DFT results

HSE06 with spin-orbit coupling where it matters, averaged at 300 K, over all directions run on antifluorite Mg₂C finished: mean hole mass in HSE06 = 0.83 mₑ
HSE06 with spin-orbit coupling where it matters, averaged at 300 K, over all directions run on BeZnMg₂Te₄ (I-4, No. 82) finished: mean hole mass in HSE06 = 0.64 mₑ
HSE06 with spin-orbit coupling where it matters, averaged at 300 K, over all directions run on CuAgBaGeS₄ (C2, No. 5), carriers: holes finished: mean hole mass in HSE06 = 0.63 mₑ
HSE06 with spin-orbit coupling where it matters, averaged at 300 K, over all directions run on Mg2Al2GeTe3 (P21), carriers: holes finished: mean hole mass in HSE06 = 0.55 mₑ
HSE06 with spin-orbit coupling where it matters, averaged at 300 K, over all directions run on AgAl3As2S2 (P-4m2) finished: mean hole mass in HSE06 = 0.83 mₑ
HSE06 with spin-orbit coupling where it matters, averaged at 300 K, over all directions run on ordered TlIn₀.₇₅Al₀.₂₅S₂ (P6₃/mmc, No. 194) finished: mean hole mass in HSE06 = 0.40 mₑ
HSE06 with spin-orbit coupling where it matters, averaged at 300 K, over all directions run on ordered Mg₅.₇₅Zn₀.₂₅SbAsN₂ (Amm2, No. 38), carriers: holes finished: mean hole mass in HSE06 = 0.45 mₑ
HSE06 with spin-orbit coupling where it matters, averaged at 300 K run on zinc-blende AlP (F-43m) finished: mean hole mass in HSE06 = 0.69 mₑ
HSE06 with spin-orbit coupling where it matters, averaged at 300 K, over all directions run on MgCaSbCl (R-3m, No. 166) finished: mean hole mass in HSE06 = 0.47 mₑ
HSE06 with spin-orbit coupling where it matters, averaged at 300 K, over all directions run on AlBe₂CuTe₃Se (P1, No. 1), carriers: holes finished: mean hole mass in HSE06 = 0.42 mₑ
HSE06 with spin-orbit coupling where it matters, averaged at 300 K, over all directions run on InMg₂PSe₂ (P6₃mc, No. 186), carriers: holes finished: mean hole mass in HSE06 = 1.57 mₑ
HSE06 with spin-orbit coupling where it matters, averaged at 300 K, over all directions run on Al₂Zn₂Te₅ (C2, No. 5), carriers: holes finished: mean hole mass in HSE06 = 0.43 mₑ
HSE06 with spin-orbit coupling where it matters, averaged at 300 K, over all directions run on Be₃TeSe₂ (Imm2, No. 44) finished: mean hole mass in HSE06 = 0.38 mₑ
HSE06 with spin-orbit coupling where it matters, averaged at 300 K, over all directions run on BiIF₂ (P-3m1, No. 164) finished: mean hole mass in HSE06 = 0.92 mₑ
HSE06 with spin-orbit coupling where it matters, averaged at 300 K, over all directions run on BeZnS₂ (Pmc2₁, No. 26) finished: mean hole mass in HSE06 = 0.74 mₑ
HSE06 with spin-orbit coupling where it matters, averaged at 300 K, over all directions run on AlMg₇SbTe₇ (Pmm2, No. 25), carriers: holes finished: mean hole mass in HSE06 = 0.77 mₑ